formula & space group & case & functional & remark & result \\
\hline
Fr4K2ICl5 & P-3m1 & - & DFT-r2SCAN & - & hole eff. mass (directional harmonic avg.) 1.827 m0 \\
SrPd$_{2}$SnP & I4mm, No. 107 & constrained to the SrPd$_{2}$GeP lattice & DFT-r2SCAN & - & DOS within ~0.2 eV of E$_{F}$ 0.360 states/eV per atom \\
δ-AuSn & - & (0001) plane strained biaxially by +2%, remaining dimensions unchanged & DFT-r2SCAN & - & DOS within ~0.2 eV of E$_{F}$ 0.325 states/eV per atom; average band velocity magnitude at E$_{F}$ 11.88 10⁵ m/s; strain energy per atom 10.36 meV atom⁻¹; direction-averaged in-plane stress σ$_{ip}$ (positive for tension) 3.412 GPa \\
MgGaF5 & P-1 & - & AM05 & without LO-TO splitting & highest phonon wavenumber at q = 0 (without LO–TO splitting) 859 cm-1 \\
Sb$_{2}$Al$_{3}$PAs$_{4}$ & Imm2, No. 44 & - & HLE17 & - & DOS within ~0.2 eV of E$_{F}$ 0.251 states/eV per atom \\
SrMnIrAs$_{2}$ & F222, No. 22 & -0.8% [001] uniaxial strain & PBEsol+DMFT & - & calculated bandgap energy 0.00 eV \\
Te$_{2}$Se & R3m, No. 160 & (0001) biaxial strain, ε = +2.4% & r2SCAN+D3(BJ) & - & strain energy per atom 8.000 meV atom⁻¹; direction-averaged in-plane stress σ$_{ip}$ (positive for tension) 1.687 GPa \\
Li$_{2}$PtH$_{6}$ (lithium hexahydridoplatinate(IV)) & Fm$\bar{3}$m, No. 225 & -1% [110] uniaxial strain & DFT-HSE06 & - & calculated E$_{g}$ (direct) 5.570 eV; strain energy per atom 0.233 meV atom⁻¹; uniaxial tensile stress (negative in compression) -0.669 GPa \\
ZrPt$_{2}$In & P4$_{2}$/mmc, No. 131 & - & SevenNet-0 (machine-learned potential) & doubtful: it relaxed to a cell whose proportions differ from the given one's by over 8% & mean atomic volume 18.6 Å3/atom \\
Ga$_{2}$B$_{2}$NAs$_{3}$ & Amm2, No. 38 & - & DFT-PBEsol & without LO-TO splitting & highest phonon wavenumber at q = 0 (without LO–TO splitting) 678 cm-1 \\
TiSn & I4/mmm, No. 139 & - & WC & - & calculated bandgap energy 0.00 eV \\
NbTa$_{4}$PtAl$_{2}$ & Pm, No. 6 & constrained to the NbMo$_{4}$PtAl$_{2}$ lattice & DFT-PBEsol & - & DOS within ~0.2 eV of E$_{F}$ 0.472 states/eV per atom \\
Ga$_{2}$SnGeO$_{7}$ & Cm, No. 8 & - & MACE-MPA-0 (machine-learned potential) & - & heat of formation -1.83 eV/atom \\
Cu$_{4}$Si & I4/m, No. 87 & -1% [110] uniaxial strain & r2SCAN+D3(BJ)-ATM & - & mean atomic volume 11.4 Å3/atom \\
Ta2V4FeIr & Pm & +1% uniaxial strain along [010] & PET-OMat-S (machine-learned potential) & - & strain energy per atom 1.339 meV atom⁻¹; uniaxial tensile stress (negative in compression) 2.973 GPa \\
In$_{2}$GaS & Cmcm, No. 63 & (010) biaxial strain, ε = -1% & r2SCAN+SOC & - & calculated bandgap energy 0.00 eV \\
Ti$_{8}$Rh & I4/mmm, No. 139 & P = 12 GPa & PET-OMAD-S (machine-learned potential) & - & mean atomic volume 14.4 Å3/atom \\
ZnH$_{12}$TeO$_{9}$ & R3, No. 146 & P = 3 GPa & DFT-HSE06 & doubtful & hole eff. mass (directional harmonic avg.) 3.856 m0 \\
CeCoSb$_{2}$ & P4/nmm, No. 129 & (110) biaxial strain, ε = -0.8% & DFT-PBEsol & - & perpendicular strain ε$_{⊥}$ along the (110) normal 0.419 % \\
POCl$_{3}$ & Pmn2$_{1}$, No. 31 & P = 4.5 GPa & evGW@r2SCAN & - & energy at which optical absorption first reaches 10 per micrometre 9.014 eV; reflectance (589 nm) 6.046 %; RI at 589 nm 1.652; extinction coefficient at 589 nm 0.000; RI at 193 nm 1.783; extinction coefficient at 193 nm 0.000 \\
In$_{3}$Al$_{3}$P$_{5}$Sb & P3m1, No. 156 & - & DFT-r2SCAN & - & reflectance (589 nm) 30.59 %; RI at 589 nm 3.462; extinction coefficient at 589 nm 0.205; RI at 193 nm 1.351; extinction coefficient at 193 nm 2.660 \\
SnPbGe6Se6Te2 & Pm & - & DFT-r2SCAN & doubtful: it includes the strain energy of another functional's geometry & heat of formation -0.18 eV/atom \\
SrAg2AuGa4 & I4/mmm & +3.6% uniaxial strain along [001] & v2-sregTM & - & DOS within ~0.4 eV of E$_{F}$ 0.390 states/eV per atom \\
Sc$_{2}$CoSnGe & C2/m, No. 12 & - & DFT-r2SCAN & - & average nearest-neighbor distance at the 9-coordinate Sn site 2.897 Å \\